When antiparallel bilayer SnSe2 halfway between the AbC AcB and AbC BaC stackings (under a vertical pressure of 4 GPa, sites lettered from the bottom, anions in capitals) is calculated with optB86b-vdW (remark: not checked against measurements; sensitive to the choice of valence shells), the enthalpy relative to the AbC AcB stacking configuration is 69.62 meV per unit cell and the interlayer distance between facing atomic planes is 2.578 angstrom.

When a stack of two oppositely oriented SnS2 monolayers in the AbC CbA arrangement (under a vertical pressure of 2 GPa, sites lettered from the bottom, anions in capitals) is calculated with optB86b-vdW (remark: not checked against measurements; sensitive to the choice of valence shells), the enthalpy relative to the AbC AcB stacking configuration is 189.20 meV per unit cell and the interlayer distance between facing atomic planes is 3.404 angstrom.